* clean (110)-oriented RuAl surface, S atom (bonded to 2 Ru and Al of the surface) of reacted H2S (split into S (on Al and Ru) and 2 × H (on Ru)), coverage = 1.00/nm2: r²SCAN ΔSCF on r²SCAN+rVV10 geometries (remark: its lab check passed, but had no case like this; other products may be lower) S 2p3/2 BE (vs. EF, one-point calibration to experiment) 161.09 eV
* pristine ruthenium (0001) substrate, S atom (bonded to 3 Ru of the surface) of adsorbed atomic S, coverage = 0.99/nm2: r²SCAN ΔSCF on r²SCAN+rVV10 geometries S 2p3/2 BE (vs. EF, one-point calibration to experiment) 161.50 eV
* bare W(110), S atom (in CH3O2S; bonded to 2 O and C, and to W of the surface) of reacted MeSO3H (split into CH3O2S (on W) and OH (on W)), coverage 0.88 per nm²: RPBE ΔSCF on r²SCAN+rVV10 geometries (remark: its lab check passed, but had no case like this; other products may be lower) S 2p3/2 BE (vs. EF, one-point calibration to experiment) 166.33 eV
* a-SiO2 functionalized with OH at 4.1 groups/nm², S atom (in O2S; bonded to 2 O, and to O of the surface) of reacted SO2 (inserted into a surface Si-O bond), coverage = 0.69/nm2: r²SCAN ΔSCF on r²SCAN+rVV10 geometries (remark: its lab check passed, but had no case like this; one small patch, and a learned potential made the glass; the surface is metastable, as it has a lower form; other products may be lower) sulfur 2p3/2 ionisation energy referred to the adsorbate-free surface's vacuum level after calibration against a single measured line 174.13 eV
* 0.5 ML O(3-fold hollow)/Mo(110)-(2×1), S atom (in C4H9S; bonded to C, and to 3 Mo of the surface) of reacted BuSH (split into C4H9S (on Mo) and H (on Mo)), coverage = 0.89/nm2: PBEsol ΔSCF on r²SCAN+rVV10 geometries (remark: its lab check passed, but had no case like this; other products may be lower) S 2p3/2 BE (vs. EF, one-point calibration to experiment) 162.43 eV
* hydroxylated monoclinic HfO2(-111) surface (2.3 terminal OH/nm², 2.3 bridging OH/nm²), S atom (bonded to H and C, and to Hf of the surface; donating an H bond to O) of intact adsorbed EtSH, coverage = 0.76/nm2: r²SCAN ΔSCF on r²SCAN+rVV10 geometries (remark: its lab check passed, but had no case like this) sulfur 2p3/2 ionisation energy referred to the adsorbate-free surface's vacuum level after calibration against a single measured line 168.17 eV
* pristine iridium (111) substrate, S atom (bonded to H and C, and to Ir of the surface) of intact adsorbed BuSH, coverage = 0.98/nm2: r²SCAN ΔSCF on r²SCAN+rVV10 geometries (remark: its lab check passed, but had no case like this) S 2p3/2 BE (vs. EF, one-point calibration to experiment) 163.59 eV
* pristine copper (111) substrate, S atom (bonded to 2 C, and to Cu of the surface) of intact adsorbed thiophene, coverage = 1.14/nm2: RPBE ΔSCF on r²SCAN+rVV10 geometries (remark: its lab check passed, but had no case like this) S 2p3/2 BE (vs. EF, one-point calibration to experiment) 164.22 eV